According to r²SCAN+rVV10, I6 Pb1 Sn1 in P-3m1 has a calculated minimum direct energy gap of 1.41 eV.